We ran r2SCAN on HSE06 geometries on Ru on Zr's site in monoclinic ZrO2 in P21/c (charge -1, spin 1/2, about C1 symmetry, nucleus: O with 1 Ru at 2.00 Å and 2 Zr at 2.05 to 2.08 Å, 2.0 Å from the atom with the most spin) (remark: in a test radical the isotropic part was over 25% off the all-electron value) and found that its ¹⁷O isotropic hyperfine coupling constant is -1.56 MHz and its anisotropic ¹⁷O hyperfine coupling constant b (A∥ = a + 2b) is -4.97 MHz.

We ran TASK on r2SCAN geometries on GaSb:Si (F-43m, N_Si = 2.7×10²⁰ cm⁻³, 1.56% of Ga sites) (ordered doping with neutral centers, lattice parameters constrained to undoped r2SCAN+rVV10 values, excluding spin-orbit coupling) (remark: not checked against measurements; the sampled k-points may miss some valleys) and found that its EF − E_CBM is 0.468 eV.

We ran rev-vdW-DF2 on the band of the Ga-O stretch of OH bonded to Ga (one mode per cell) at the reacting site before the step O-SiH2(NEt2)* + H2O → O-SiH2(OH)* + HNEt2 (earlier: SiH2(NEt2)2 binds at O-H and loses NEt2 as HNEt2) on amorphous InGaZnO4 with a surface OH density of 6.9 nm⁻² (cell area 1.2 nm²) (remark: one small patch, and a learned potential made the glass) and found that its mean internuclear distance r of the bonds taking part in the stretch is 1.841 angstrom.

When W on Hf's site in HfO2 in Pca21 (charge -2, spin 1, about C1 symmetry, nucleus: W with 6 O at 2.09 to 2.32 Å and 1 Hf at 2.88 Å, part of the defect and with the most spin) is calculated with r2SCAN on HSE06 geometries (remark: transition-metal guests' couplings missed their lab check; this charge is never the stable one; the electron may be partly the host's own; the orbital term is left out, and may be large; the isotropic part lacks core polarization; in a test radical the isotropic part was over 25% off the all-electron value), the dipolar hyperfine constant T(¹⁸³W) (A∥ = A_iso + 2T) is 5.78 MHz.

When sphalerite-type GaN with Li and Ta occupying 8.33% and 8.33% of the cation sublattice, respectively (zero pressure, one Ga40Li4Ta4N48 SQS) is calculated with r2SCAN+rVV10 (remark: not checked against measurements), the unit-cell parameter a is 4.522 angstrom.

When the etch step (*O)2SiF2 + HF(g) + H2O(g) → (*O)SiF3 + *OH + H2O(g) (HF breaking the Si-O back bond, with H2O as the proton's relay) on F-covered SiO2(0001) (α-quartz, 9.7 F/nm²) (1.44 nm² surface cell) is calculated with HSE06-D3(BJ)//r2SCAN+rVV10 (remark: one edge is a state of the slab's back; the saddle may be that of another motion), the calculated thin-slab energy gap at the reaction saddle point, taking surface states into account is 7.66 eV.

When a dangling bond on an O atom bonded to one Si, near the interface between SiO2 and Si(001), model 3 (5.3 Å into the amorphous SiO2 from interface 1, total charge 0, reaction: O-H + H′2 → O-H′ + HH′) is calculated with HISS (remark: one path at one site in one model; the products have a lower arrangement; the same calculation in HSE06 missed its lab check), the relative energy of the final state (zero = neutral passivated site alone + H2 gas) is 0.04 eV.

We ran HSE06 hybrid DFT on the F_O–Ti_Mg center in magnesia (ground-state structure at each charge state q) (remark: not checked against measurements) and found that its (+/0) defect level above the top of the valence band is 6.23 eV, its pressure coefficient of the (+1/0) transition level relative to the valence band maximum is 17 meV/GPa and its rate of change with pressure of EC − ET for the (+1/0) level is 47 meV/GPa.

We ran r2SCAN meta-GGA on manganese diffusing along a symmetric Σ3 (112)[1-10] tilt boundary in FCC copper (remark: this method missed its lab check) and found that its substitutional Mn energy relative to the most stable Mn site there is 0.00 eV, its energy of the Mn_Cu–v_Cu pair above the most favourable Mn configuration there is 0.74 eV and its ΔE of the Mn interstitial or interstitialcy vs. the most stable Mn configuration there is 1.16 eV.

We ran HSE06 on r2SCAN geometries on an O atom (bonded to 2 In and 1 Ga; 2.89 Å from the defect) at an O vacancy with one H 2.0 Å away (charge -1; as H on metal; the missing O was bonded to 3 In and 1 Ga; the metals nearest to the vacant site are Ga at 1.8 Å, In at 1.8 Å, In at 2.2 Å, In at 2.4 Å and Ga at 3.8 Å) in a-InGaZnO (In:Ga:Zn = 3:2:1) (remark: such values missed their lab check; a learned potential made the glass; it may ionize in a larger cell; metals trap two of the electrons, and in HSE06 such forms are almost never as stable as charge +1) and found that its ¹⁷O quadrupole coupling constant (C_Q) is 5.31 MHz.

When the Tc_Al defect in aluminum nitride (charge +2, spin 1, about C3v symmetry, nucleus: Al with 4 N at 1.87 to 1.96 Å, 3.19 Å from the atom with the most spin, mean of 3 alike) is calculated with HSE06 hybrid DFT, the ²⁷Al CQ is 6.98 MHz, the asymmetry parameter η is 0.17, the N↑ − N↓ in the atom's Voronoi cell is 0.010 electrons, the site-projected net spin of s character (PAW sphere) is 0.001 electrons, the local p-channel spin population (PAW-sphere projection) is 0.005 electrons and the integrated d spin density inside the atomic PAW sphere is 0.002 electrons.

We ran r2SCAN meta-GGA on the Pt_Ta defect in tantalum(V) nitride in Cmcm (site 8f (6 × N, mean bond length 2.09 Å)) and found that its nearest-neighbour Pt–N distance, charge state +3 is 2.04 angstrom, its Δr(Pt) from the lattice site, q = +3 is 0.13 angstrom, its nearest-neighbour Pt–N distance, charge state -1 is 2.06 angstrom, its Δr(Pt) from the lattice site, q = -1 is 0.10 angstrom, its nearest-neighbour Pt–N distance, charge state -3 is 2.01 angstrom and its Δr(Pt) from the lattice site, q = -3 is 0.74 angstrom.

When the N_O–Ti_Hf center in HZO in Pc (ordered phase of the alloy, minimum-energy defect configuration at each q) is calculated with DD-r2SCAN (remark: not checked against measurements), the defect relaxation volume in charge state +3 at EF = E_VBM is 1.0 Å3, the ΔV_rel (q = +3, EF = EC) is 7.5 Å3, the gradient of formation energy against tensile biaxial strain, (001) plane, charge +3, p-type limit (EF at VBM) is -9 meV/% and the dE_f/dε (uniaxial stress ∥ [100], tensile ε > 0, q = +3, EF = E_VBM) is -20 meV/%.

When the Bi_Ru defect in Ru2Al3 intermetallic in I4/mmm (chemical-potential range limited by precipitation of the pure elements or by vacancies forming spontaneously, without other compounds as competing phases) is calculated with optB86b-vdW on r2SCAN geometries (remark: not checked against measurements), the Bi impurity formation energy in the Ru-rich limit, referenced to bulk Bi is 4.20 eV and the Bi impurity formation energy in the Al-rich limit, referenced to bulk Bi is 2.52 eV.

We ran r2SCAN + harmonic transition-state theory on an N dangling bond (backed by two Si) near the interface of Si2N2O on Si(001) (3.2 Å into the amorphous Si2N2O from interface 2, total charge 0, reaction: N• + H2 → N-H + H) (remark: one path at one site in one model; only one step of a longer route, starting from an intermediate; only H's modes are counted; no tunnelling; not checked against measurements) and found that its H/D KIE for the reverse step at 125 °C is 2.0 and its H/D KIE for the reverse step at 400 °C is 1.8.

When the Be_Ga–Sn_Ga center in gallium(III) arsenide (ground-state structure at each charge state q) is calculated with HSE06 hybrid DFT, the formation energy change ΔE_form of the defect in charge state 0 for a -1.5% hydrostatic change in cell volume is -19 meV, the formation energy change ΔE_form of the defect in charge state 0 for a +1.5% hydrostatic change in cell volume is 17 meV, the change in defect formation energy at -2% biaxial strain in the (001) plane, most favorable orientation, charge state 0 is -33 meV, the change in defect formation energy at +2% biaxial strain in the (001) plane, most favorable orientation, charge state 0 is 23 meV, the ΔE_form (-1% strain, uniaxial stress ∥ [110], q = 0, most stable orientation) is -8 meV and the ΔE_form (+1% strain, uniaxial stress ∥ [110], q = 0, most stable orientation) is 6 meV.